Computed values

Crystal; Space group; Functional; Result
(110) tetragonal Sc2TiN3 surface; I4/mmm; DFT-r2SCAN; electron work function 2.41 eV
(0001) rhombohedral KCu4As2 surface; R-3m; r2SCAN+rVV10; surface energy γ 0.63 J m-2